{"compound": "SrCd2As2(10-11) surface", "space_group": "P-3m1", "system": "d_slab = 3.4 Å", "method": "DFT-PBE", "calculated E_g (direct) [eV]": 0.789}
{"compound": "AuCd-type MoPt(100) surface", "system": "d_slab = 9.0 Å", "method": "WC", "remark": "doubtful: it includes the strain energy of another functional's geometry", "surface energy [J/m^2]": 2.59}